Simulation summary

Formula	Symmetry	System	Method	Remark	Result
hexagonal Ge1 Hf2 Sb1	P6_3/mmc, hexagonal	Sn substituting for Ge (Sn_{Ge}), 1 in 8	DFT-r2SCAN	-	D(E) averaged from about 0.4 eV below to about 0.4 eV above E_F 0.435 states/eV per atom
BaRh2Sb	R-3m	Ge substituting for Sb, 1 in 8	DFT-r2SCAN	-	D(E) averaged from about 0.4 eV below to about 0.4 eV above E_F 0.459 states/eV per atom
wolfram	-	-	r2SCAN+D3(BJ)-ATM+SOC	-	D(E) averaged from about 0.4 eV below to about 0.4 eV above E_F 0.384 states/eV per atom
monoclinic C5 Zr6	C2/m, monoclinic	-	DFT-r2SCAN	-	D(E) averaged from about 0.4 eV below to about 0.4 eV above E_F 0.250 states/eV per atom
tetragonal Np1 O1 S1	P4/nmm, tetragonal	neutral Np-site vacancy (V_{Np}), 24-atom cell	DFT-r2SCAN	doubtful	D(E) averaged from about 0.4 eV below to about 0.4 eV above E_F 0.787 states/eV per atom; spin polarization around the Fermi energy 79.26 %
tetragonal tungsten digermanide	I4/mmm, tetragonal	Mn substituting for Ge (Mn_{Ge}), 1 in 18	DFT-r2SCAN	-	D(E) averaged from about 0.4 eV below to about 0.4 eV above E_F 0.260 states/eV per atom; spin polarization around the Fermi energy 20.29 %; net spin magnetisation per cell 3.615 μB; largest single-site spin moment (m_max) 3.717 μB
Sr5In3	Fmmm	Sn substituting for In (site 1 of 3), 1 in 12	DFT-PBEsol	-	D(E) averaged from about 0.4 eV below to about 0.4 eV above E_F 1.049 states/eV per atom
CuAl2O4	Fd-3m	neutral O vacancy, 28-atom cell	DFT-r2SCAN	-	D(E) averaged from about 0.4 eV below to about 0.4 eV above E_F 0.304 states/eV per atom; spin polarization around the Fermi energy -87.24 %; net spin magnetisation per cell 2 μB; largest single-site spin moment (m_max) 0.497 μB
Ta4WC2N3	Cm	neutral N-on-C antisite (site 2 of 2), 30-atom cell	r2SCAN+D3(BJ)-ATM	-	D(E) averaged from about 0.4 eV below to about 0.4 eV above E_F 0.273 states/eV per atom
orthorhombic Rh1 Si1 Ta1	Pnma, orthorhombic	-	DFT-PBEsol	-	D(E) averaged from about 0.4 eV below to about 0.4 eV above E_F 0.340 states/eV per atom
La2Ir3CoSi4	P-4m2	Zr substituting for La, 1 in 6	GAM	-	D(E) averaged from about 0.4 eV below to about 0.4 eV above E_F 0.503 states/eV per atom
trigonal Au1 Ni1 Rh1 Zn3 Zr3	P3, trigonal	neutral antisite Au on the Zn sublattice (Au_{Zn}), 27-atom cell	HISS	-	D(E) averaged from about 0.4 eV below to about 0.4 eV above E_F 0.516 states/eV per atom
hexagonal La1 Mg1 Sn1	P6_3/mmc, hexagonal	-	mBEEF	-	D(E) averaged from about 0.4 eV below to about 0.4 eV above E_F 0.530 states/eV per atom
monoclinic Au1 Cu7 Sn8	P2/m, monoclinic	As substituting for Sn (As_{Sn}) (site 3 of 3), 1 in 16	PBEsol+D3(BJ)	-	D(E) averaged from about 0.4 eV below to about 0.4 eV above E_F 0.340 states/eV per atom
WMo2CrN4	P3m1	C substituting for N (site 5 of 8), 4.17% C	DFT-HSE06	doubtful: the average over energy may be far from the value at the Fermi level itself, and can even change the other way	D(E) averaged from about 0.4 eV below to about 0.4 eV above E_F 0.306 states/eV per atom
TiPtAl5	P4/mmm	-	DFT-HSE06	-	D(E) averaged from about 0.4 eV below to about 0.4 eV above E_F 0.358 states/eV per atom
tetragonal Cd1 In23 Sc4 Y4	I4/mmm, tetragonal	-	DFT (LDA)	-	D(E) averaged from about 0.4 eV below to about 0.4 eV above E_F 0.447 states/eV per atom
Sr2InAuN2	P4mm	-	DFT-HSE06	-	D(E) averaged from about 0.4 eV below to about 0.4 eV above E_F 0.450 states/eV per atom
hexagonal tantalum heminitride	P-31m, trigonal	Ge substituting for Ta (Ge_{Ta}), 16.7% Ge	SOGGA	-	D(E) averaged from about 0.4 eV below to about 0.4 eV above E_F 0.370 states/eV per atom
orthorhombic Mo4 Nb2 W1	Fmm2, orthorhombic	Ta substituting for Nb (Ta_{Nb}) (next to 2 Mo, 4 Nb and 2 W), 25% Ta	AM05	-	D(E) averaged from about 0.4 eV below to about 0.4 eV above E_F 0.595 states/eV per atom
trigonal Al6 Co1 Si2	P31m, trigonal	In substituting for Si (In_{Si}), 1 in 12	DFT-r2SCAN	-	D(E) averaged from about 0.4 eV below to about 0.4 eV above E_F 0.240 states/eV per atom
tetragonal Au1 Ni5 Te8	I-4m2, tetragonal	-	TASK	-	D(E) averaged from about 0.4 eV below to about 0.4 eV above E_F 0.572 states/eV per atom
monoclinic Hf5 In2 Rh8 Ti1	P2/m, monoclinic	-	DFT-HSE06	-	D(E) averaged from about 0.4 eV below to about 0.4 eV above E_F 0.493 states/eV per atom
Zr3Ti3Au2	Pmm2	neutral Zr vacancy (site 2 of 2), 32-atom cell	DFT-PBEsol	-	D(E) averaged from about 0.4 eV below to about 0.4 eV above E_F 1.100 states/eV per atom
TaWMo2Se8	Cm	Sb substituting for Mo (site 1 of 2), 1 in 4	HSE06+D3(BJ)	doubtful: the cells may differ in a second way, such as a distortion that only some of them made, so their differences needn't come from the stated change	D(E) averaged from about 0.4 eV below to about 0.4 eV above E_F 0.246 states/eV per atom
Co2FeAl	Fm-3m	Ag substituting for Fe, 1 in 8	DFT-HSE06	-	D(E) averaged from about 0.4 eV below to about 0.4 eV above E_F 0.400 states/eV per atom; spin polarization around the Fermi energy -32.92 %; net spin magnetisation per cell 39.66 μB; largest single-site spin moment (m_max) 3.204 μB
hexagonal dihafnium sulfide	P6_3/mmc, hexagonal	Ir substituting for Hf (Ir_{Hf}), 1 in 16	r2SCAN-L	-	D(E) averaged from about 0.4 eV below to about 0.4 eV above E_F 0.433 states/eV per atom
monoclinic B15 Ga3 O2 P16	Cm, monoclinic	middle pair	DFT-PBEsol	-	D(E) averaged from about 0.4 eV below to about 0.4 eV above E_F 0.029 states/eV per atom
trigonal Ir2 Ni1 Sc3	P-3m1, trigonal	-	DFT-PBEsol	-	D(E) averaged from about 0.4 eV below to about 0.4 eV above E_F 0.488 states/eV per atom
hexagonal Mg5 Ni1	P-62m, hexagonal	-	sX-LDA	-	D(E) averaged from about 0.4 eV below to about 0.4 eV above E_F 0.341 states/eV per atom
orthorhombic Hf2 N4 Nb1 Zr1	Pmm2, orthorhombic	Ta substituting for Nb (Ta_{Nb}), 1 in 4	DFT-HSE06	-	D(E) averaged from about 0.4 eV below to about 0.4 eV above E_F 0.270 states/eV per atom
tetragonal In1 O1 Sc1 Y2	P4/mmm, tetragonal	neutral O-site vacancy (V_{O}), 30-atom cell	DFT (LDA)	-	D(E) averaged from about 0.4 eV below to about 0.4 eV above E_F 0.749 states/eV per atom